Simulation summary

Formula  Space group  System  Method  Remark  Energy change ΔE on forming the pair from isolated defects [eV]
Sc4Cu4PO7  Cm  close pair  r²SCAN+rVV10  doubtful: it includes the strain energy of another functional's geometry  -2.568
La₃Ni₃Au₃Sn₅Sb  P2, No. 3  well-separated dopants  r²SCAN+SOC  doubtful: it includes the strain energy of another functional's geometry  -0.003
AuSi₇C₈  P1, No. 1  middle impurity pair  N12  -  -0.479
Cr₁₅Sb  I4₁/amd, No. 141  well-separated dopants  r²SCAN+rVV10  doubtful: it includes the strain energy of another functional's geometry  0.425
Ag4Cd2Sn2Te7Se  P1  close pair  PET-OMAD-S+D3(BJ) (machine-learned potential)  -  -0.010
In₂Ga₆AsSe₇  P1, No. 1  well-separated dopants  HSE06+D3(BJ)  doubtful: it includes the strain energy of another functional's geometry  -0.220
Ir₇SbSi₁₀  P1, No. 1  well-separated dopants  HSE06 hybrid DFT  doubtful: it includes the strain energy of another functional's geometry  -0.513
Sc₈TiC₆  P1, No. 1  near configuration  HSE06 hybrid DFT  doubtful: it includes the strain energy of another functional's geometry  -0.087
Sr₆Y₃CdAg₅  C2/m, No. 12  well-separated dopants  r²SCAN+D3(BJ)-ATM  doubtful: it includes the strain energy of another functional's geometry  -0.015
Y₇Sc₇Te₂Se₁₂  P1, No. 1  near configuration  HSE06 hybrid DFT  doubtful: it includes the strain energy of another functional's geometry  -0.031
YSc₆InSiN₇  P1, No. 1  near configuration  r2SCAN meta-GGA  doubtful: the reference from which the result counts may be unsound  -4.365
Sr₂Cd₁₁C₁₃N₂₆  P-1, No. 2  well-separated dopants  optPBE-vdW  doubtful: it includes the strain energy of another functional's geometry  -0.039
Y₄IrSi₇  Cmmm, No. 65  near configuration  HSE03  doubtful: it includes the strain energy of another functional's geometry  3.292
Nb₆CS₇  P1, No. 1  middle impurity pair  r2SCAN meta-GGA  doubtful  0.124
BaRh₄SO₇  R-3m, No. 166  well-separated dopants  PBE0  doubtful: it includes the strain energy of another functional's geometry  -0.055
Ge₂Si₁₃As  P1, No. 1  middle impurity pair  HSE06 hybrid DFT  doubtful: it includes the strain energy of another functional's geometry  0.001
Sr₂Ca₂La₄In₇Sn  R-3m, No. 166  well-separated dopants  HSE06 hybrid DFT  doubtful: it includes the strain energy of another functional's geometry  -0.056
Ta8CaPd7  Amm2  far pair  r2SCAN meta-GGA  -  -0.577
PdW₁₅  Cmmm, No. 65  middle impurity pair  r²SCAN+SOC  doubtful: it includes the strain energy of another functional's geometry  -0.046
Ta12Ag2Ir13  C2  far pair  HSE06 hybrid DFT  doubtful: it includes the strain energy of another functional's geometry  -0.494
CaNb₁₁Au₄  Immm, No. 71  near configuration  HSE06 hybrid DFT  doubtful: it includes the strain energy of another functional's geometry  -0.400
Ti₃Sn₁₂S₁₅P₂Se₁₃  Cm, No. 8  near configuration  r²SCAN+D3(BJ)  -  -0.308
Nb₂Pt₂S₇Br  Cm, No. 8  well-separated dopants  rev-vdW-DF2  -  0.918
ScAg3As2O7N  Cm  close pair  r²SCAN+rVV10  doubtful: it includes the strain energy of another functional's geometry  -0.537